Simulation summary

Compound & Symmetry & Theory & Magnetic moment [μB/atom] & lab value \\
\hline
KZn4TlSb4 & I4 & r²SCAN & 0.0 & - \\
chromium(II,III) fluoride & C2/m & GGA-PBE & 0.0 & - \\
Si$_{4}$H$_{9}$Cl$_{5}$ & P1 & r2SCAN+D4 & 0.0 & - \\
Y3Mg4Ga4 & Immm & GGA-PBE & 0.0 & - \\
c-sodium tetraselenophosphate & - & r2SCAN+rVV10 & 0.0 & - \\
NiFeCrO$_{4}$ & Imma & GGA-PBE & 0.0 & NiFeCrO4 (Fd-3m): saturation moment per atom = 0.1 μB (per formula unit, saturation at 0 K, neutron diffraction) \\
Ti2Nb2Ga & I4/mmm & r²SCAN & 0.4 & - \\
Zr$_{2}$Ti & P$\bar{6}$2m & r²SCAN & 0.0 & - \\